DFT results

Formula, Case, Theory, Remark, Result
"elementary step SiCl3* → SiCl2* + Cl* on RuSi(110) (CsCl structure, Ru/Si termination) precovered with 14.4 Si nm⁻²", 0.97 nm² surface supercell, optB88-vdW//rev-vdW-DF2, the same calculation in rev-vdW-DF2 missed its lab check on clean surfaces' barriers; the surface itself rearranges, reverse activation barrier from the separately adsorbed products 0.74 eV
CH3CH2OH* → CH3CH2O* + H* on Rh(111) at a MeCp precoverage of 1.9 nm⁻², 1.57 nm² surface supercell, RPBE//rev-vdW-DF2, -, reverse activation barrier from the separately adsorbed products 0.48 eV
decomposition of SiH3Cl* to SiH2Cl* + H* over Co/Si-terminated CoSi(100) in the presence of coadsorbed CO (3.4 nm⁻²), 1.17 nm² surface supercell, r2SCAN+rVV10//rev-vdW-DF2, the same calculation in rev-vdW-DF2 missed its lab check on clean surfaces' barriers; the slab's lower magnetic state isn't used, reverse activation barrier from the separately adsorbed products 0.59 eV; energy of the transition state relative to the gas-phase reactant -1.53 eV
reaction HCN* → CN* + H* on Ir(111) precovered with 6.8 CN per nm², 1.03 nm² surface supercell, r2SCAN+rVV10//rev-vdW-DF2, "the same calculation in rev-vdW-DF2 missed its lab check on clean surfaces' barriers; the layer rearranges into a higher form than its reference, and a lower one may exist; the barrier may be too high, as the path starts above the reactants' lowest state; the search may have missed a lower arrangement of the layer", reverse activation barrier from the separately adsorbed products 0.70 eV
decomposition of adsorbed WOCl4 to adsorbed WCl4 and adsorbed O on silicon-terminated tetragonal WSi2(112) with 14.5 extra silicon atoms preadsorbed per square nanometer, 1.24 nm² surface supercell, optB88-vdW//rev-vdW-DF2, "the same calculation in rev-vdW-DF2 missed its lab check on clean surfaces' barriers; the surface itself rearranges; an adsorbed state may be short-lived; the layer rearranges into a lower form than its reference; the barrier may be too high, as the path starts above the reactants' lowest state; the saddle has no imaginary mode on a rigid slab; the search may have missed a lower arrangement of the layer; further bonds break past the saddle", reverse activation barrier from the separately adsorbed products 1.96 eV
"Si3H8* → SiH3SiHSiH3* + H* on δ-Ni2Si(100) (b < a < c), Ni-terminated, 5.7 Cl nm⁻² precoverage", 1.05 nm² surface supercell, rev-vdW-DF2, this method missed its lab check on clean surfaces' barriers, "reverse activation barrier from the separately adsorbed products 0.72 eV; energy of the transition state relative to the gas-phase reactant -1.27 eV; energy of the transition state less that on the clean surface, both relative to the gas 1.73 eV"
reaction SiH2Cl2* → SiH2Cl* + Cl* on Si-terminated NbSi2(10-12) precovered with 3.9 N(CH3)2 per nm², 1.53 nm² surface supercell, RPBE//rev-vdW-DF2, "the surface itself rearranges; the barrier may be far too high, as the path may not begin at the reactant's lowest pose; the layer rearranges into a higher form than its reference, and a lower one may exist; getting through the layer probably has a higher barrier; the saddle is mainly another motion than the bond's breaking; further bonds break past the saddle", reverse activation barrier from the separately adsorbed products 0.91 eV
elementary step N2* → 2N* on Ru(10-15) in the presence of 8.9 NH* per nm², 1.35 nm² surface supercell, rev-vdW-DF2, "this method missed its lab check on clean surfaces' barriers; the layer rearranges into a higher form than its reference, and a lower one may exist; the barrier may be too high, as the path starts above the reactants' lowest state", reverse activation barrier from the separately adsorbed products 1.09 eV
reaction Al(CH3)* → Al* + CH3* on Al-terminated Al3Ti(110) precovered with 5.7 Al(CH3) per nm², 1.4 nm² surface supercell, optB88-vdW//rev-vdW-DF2, "the same calculation in rev-vdW-DF2 missed its lab check on clean surfaces' barriers; the layer rearranges into a lower form than its reference; the layer has a lower arrangement that the search missed; the barrier may be too high, as the path starts above the reactants' lowest state; the saddle has no imaginary mode on a rigid slab; the search may have missed a lower arrangement of the layer", reverse activation barrier from the separately adsorbed products 0.67 eV
"MoF dissociation (MoF* → Mo* + F*) on Mo3Si(110), Si terminated, at an Si precoverage of 14.8 per nm²", 1.35 nm² surface supercell, rev-vdW-DF2, "this method missed its lab check on clean surfaces' barriers; the surface itself rearranges; the layer rearranges into a higher form than its reference, and a lower one may exist; an adsorbed state may be short-lived; the layer has a lower arrangement that the search missed; the barrier may be too high, as the path starts above the reactants' lowest state; the saddle has no imaginary mode on a rigid slab; a lower path, on which other bonds change too, may exist", reverse activation barrier from the separately adsorbed products 0.74 eV
reaction Al(CH3)3* → Al(CH3)2* + CH3* on Al-terminated Al3Ta(110) whose surface already holds 3.6 N(CH3)2 per nm², 1.4 nm² surface supercell, r2SCAN+rVV10//rev-vdW-DF2, "the same calculation in rev-vdW-DF2 missed its lab check on clean surfaces' barriers; the layer rearranges into a higher form than its reference, and a lower one may exist; the saddle has no imaginary mode on a rigid slab; the barrier may be too low, as DFT didn't follow the whole path; the saddle is mainly another motion than the bond's breaking", reverse activation barrier from the separately adsorbed products 1.10 eV
reaction Si3H8* → SiH3SiH2* + SiH3* on Si-terminated IrSi(011) (axes b < a < c) precovered with 2.5 CH2CHCH2 per nm², 1.57 nm² surface supercell, optB88-vdW//rev-vdW-DF2, "the same calculation in rev-vdW-DF2 missed its lab check on clean surfaces' barriers; the layer rearranges into a higher form than its reference, and a lower one may exist; the path may rise further; only an estimate, as no saddle converged; further bonds break past the saddle", reverse activation barrier from the separately adsorbed products 3.68 eV; energy of the transition state relative to the gas-phase reactant 0.48 eV